Simulation summary

CaMn2Ge2 (100) (#139), 5.9 Å thick; PBEsol; specific surface energy: 1.63 J/m2
gray antimony (Sb), (0001) surface plane, 11.0 Å thick; PBE (remark: doubtful: it includes the strain energy of another functional's geometry); specific surface energy: 0.12 J/m2
ZrTiS4 (010) (#11), 5.5 Å thick; PBEsol; specific surface energy: 0.86 J/m2
ramsdellite MnO2 (001) (#62), 9.2 Å thick; PBEsol (remark: not the ground state); specific surface energy: 0.71 J/m2
Sr3Hg2 (100) (#127), 9.1 Å thick; PBE; specific surface energy: 0.48 J/m2
InGa2P3 (100) (#119), 5.9 Å thick; PBEsol; specific surface energy: 0.84 J/m2
ScAl2P3 (P-6m2), (11-20) surface, 7.3 Å film; PET-MAD-S 1.6 (machine-learned potential); specific surface energy: 0.85 J/m2
Ti3CN2 (C2/m), (100) surface, 4.5 Å film; PBEsol; specific surface energy: 3.69 J/m2